rhombohedral Ge3 Hf3 N8 in No. 166 by PET-OMAD-S+D3(BJ) (machine-learned potential) -> formation enthalpy -0.93 eV atom⁻¹
orthorhombic Ba2 In1 Sb1 Se5 in No. 36 by MACE-MPA-0 (machine-learned potential) -> formation enthalpy -1.19 eV atom⁻¹
Hf2ZrTiO8 in I-42m by DFT-PBEsol -> formation enthalpy -3.48 eV atom⁻¹
ThCr2Si2-type SrPd2Sb2 in I4/mmm by MS2 -> formation enthalpy -0.80 eV atom⁻¹
rhombohedral Pb1 Sb2 Ti1 in No. 160 by vdW-DF-cx -> formation enthalpy 0.23 eV atom⁻¹
ScFeGe in P-62m by DFT (LDA) -> formation enthalpy -0.68 eV atom⁻¹
Co3PdSi4 in R3 by DFT-PBEsol -> formation enthalpy -0.61 eV atom⁻¹
monoclinic Al1 In2 N4 Sc1 in No. 8 by vdW-DF2 (remark: doubtful: it includes the strain energy of another functional's geometry) -> formation enthalpy -0.90 eV atom⁻¹
trigonal Ga2 Se3 Te1 Tl2 in No. 156 by PBE+D3(BJ) -> formation enthalpy -0.24 eV atom⁻¹
tetragonal Na2 Nb1 O6 Ta1 in No. 99 by DFT-PBEsol -> formation enthalpy -2.61 eV atom⁻¹
monoclinic Mn1 S2 Zn1 in No. 8 by DFT-PBEsol (remark: doubtful: it includes the strain energy of another functional's geometry) -> formation enthalpy -0.76 eV atom⁻¹
trigonal Ga3 In1 Se4 in No. 156 by SevenNet-0 (machine-learned potential) (remark: doubtful: it includes the strain energy of another functional's geometry) -> formation enthalpy -0.55 eV atom⁻¹
monoclinic Al4 Ge1 O8 in No. 12 by LAK (remark: doubtful: it includes the strain energy of another functional's geometry) -> formation enthalpy -3.02 eV atom⁻¹
cubic Co4 Mo1 Ti1 in No. 216 by revPBE -> formation enthalpy -0.07 eV atom⁻¹
LiPdVO4 in Imma by PBE+U -> formation enthalpy -1.89 eV atom⁻¹
VWN2 in P-6m2 by DFT-PBE -> formation enthalpy -0.72 eV atom⁻¹
HgP4 in P41212 by DFT (LDA) (remark: doubtful: it includes the strain energy of another functional's geometry) -> formation enthalpy 0.05 eV atom⁻¹
tetragonal hafnium disilicide (HfSi2) in No. 139 by DFT-PBEsol -> formation enthalpy -0.43 eV atom⁻¹
3R-copper scandium oxide by RPBE (remark: doubtful: it includes the strain energy of another functional's geometry) -> formation enthalpy -2.24 eV atom⁻¹
monoclinic Mn1 O5 P1 Zn1 in No. 15 by PBE+U -> formation enthalpy -2.29 eV atom⁻¹
monoclinic Pb2 S3 Se3 Sn4 in No. 10 by DFT-PBE (remark: doubtful: it includes the strain energy of another functional's geometry) -> formation enthalpy -0.42 eV atom⁻¹
K3Ag3Bi2 in P-6m2 by MACE-MPA-0 (machine-learned potential) -> formation enthalpy 0.00 eV atom⁻¹
monoclinic Al4 Co3 in No. 12 by DFT-PBEsol -> formation enthalpy -0.24 eV atom⁻¹
rhombohedral N2 V1 Zr1 in No. 166 by DFT-PBEsol -> formation enthalpy -1.51 eV atom⁻¹